{"compound": "bare Ru(0001)", "system": "reaction HfCl4 → HfCl3* + Cl* at a full inhibitor layer of 1,2,4-triazole (bound by triazole → C2H3N3*; 3.8 per nm²), less one molecule per cell,, 1.57 nm² cell", "method": "r2SCAN+rVV10", "remark": "an unconfirmed saddle; the inhibitors move aside, over an unknown barrier", "interatomic distance between the reacting hafnium and chlorine atoms at the transition state [Å]": 3.05, "interatomic distance between the reacting hafnium and ruthenium atoms at the transition state [Å]": 2.60, "interatomic distance between the reacting chlorine and ruthenium atoms at the transition state [Å]": 3.40}
{"compound": "bare Cu(111)", "system": "reaction HfCl4 → HfCl3* + Cl* at a full inhibitor layer of trichloro(propyl)silane (bound by Si(nPr)Cl3 → SiC3H7Cl2* + Cl*; 2.0 per nm²), less one molecule per cell,, 1.48 nm² cell", "method": "r2SCAN+rVV10", "interatomic distance between the reacting hafnium and chlorine atoms at the transition state [Å]": 3.10, "interatomic distance between the reacting chlorine and copper atoms at the transition state [Å]": 2.36}
{"compound": "bare (001) face of TiSi2 in the C54 structure (Strukturbericht notation)", "system": "reaction HfCl4 → HfCl3* + Cl* at a full inhibitor layer of butanethiol (bound by BuSH → C4H9S* + H*; 5.1 per nm²), slab cell with a surface area of 1.57 nm²", "method": "r2SCAN+rVV10", "remark": "an unconfirmed saddle; the inhibitors move aside, over an unknown barrier; the slab has a lower form", "interatomic distance between the reacting hafnium and chlorine atoms at the transition state [Å]": 3.29, "interatomic distance between the reacting hafnium and titanium atoms at the transition state [Å]": 3.53, "interatomic distance between the reacting chlorine and titanium atoms at the transition state [Å]": 2.41}
{"compound": "pristine Pt(111)", "system": "reaction HfCl4 → HfCl3* + Cl* at a full inhibitor layer of trimethoxy(propyl)silane (bound by Si(nPr)(OMe)3 → SiC6H15O3* + ½ H2; 1.8 per nm²), slab cell with a surface area of 1.67 nm²", "method": "r2SCAN+rVV10", "interatomic distance between the reacting hafnium and chlorine atoms at the transition state [Å]": 3.07, "interatomic distance between the reacting chlorine and platinum atoms at the transition state [Å]": 2.36}
{"compound": "pristine W(110)", "system": "reaction HfCl4 → HfCl3* + Cl* at a full inhibitor layer of tris(dimethylamino)(methyl)silane (bound by SiMe(NMe2)3 → SiC5H15N2* + C2H6N*; 1.3 per nm²), less one molecule per cell,, slab cell with a surface area of 1.48 nm²", "method": "r2SCAN+rVV10", "interatomic distance between the reacting hafnium and chlorine atoms at the transition state [Å]": 3.04, "interatomic distance between the reacting hafnium and tungsten atoms at the transition state [Å]": 3.10, "interatomic distance between the reacting chlorine and tungsten atoms at the transition state [Å]": 2.47}
{"compound": "disordered RuO2 layer on Ru(0001), with 3.8 OH per nm² (a model of ruthenium's native oxide)", "system": "reaction HfCl4 → HfCl3* + Cl* at a full inhibitor layer of (dimethylamino)trimethylsilane (bound by SiMe3(NMe2) + H* → SiC3H9* + C2H7N; 2.5 per nm²), less one molecule per cell,, 1.57 nm² cell", "method": "r2SCAN+rVV10", "remark": "one patch of a glass that a learned potential made", "interatomic distance between the reacting hafnium and chlorine atoms at the transition state [Å]": 3.24, "interatomic distance between the reacting hafnium and oxygen atoms at the transition state [Å]": 2.09, "interatomic distance between the reacting chlorine and ruthenium atoms at the transition state [Å]": 2.38}
{"compound": "pristine TiN(100)", "system": "reaction HfCl4 → HfCl3* + Cl* at a full inhibitor layer of 3-hexyne (bound by hexyne → C6H9* + ½ H2; 2.8 per nm²), less one molecule per cell,, slab cell with a surface area of 1.78 nm²", "method": "r2SCAN+rVV10", "remark": "its electronic state is in doubt", "interatomic distance between the reacting hafnium and chlorine atoms at the transition state [Å]": 3.89, "interatomic distance between the reacting hafnium and titanium atoms at the transition state [Å]": 3.24, "interatomic distance between the reacting chlorine and titanium atoms at the transition state [Å]": 3.05}
{"compound": "pristine Mo(110)", "system": "reaction HfCl4 → HfCl3* + Cl* at a full inhibitor layer of (dimethylamino)trimethylsilane (bound by SiMe3(NMe2) → SiC5H14N* + ½ H2; 2.0 per nm²), slab cell with a surface area of 1.54 nm²", "method": "r2SCAN+rVV10", "remark": "other bonds change too; the inhibitors move aside, over an unknown barrier", "interatomic distance between the reacting hafnium and chlorine atoms at the transition state [Å]": 3.28, "interatomic distance between the reacting hafnium and molybdenum atoms at the transition state [Å]": 2.96, "interatomic distance between the reacting chlorine and molybdenum atoms at the transition state [Å]": 2.51}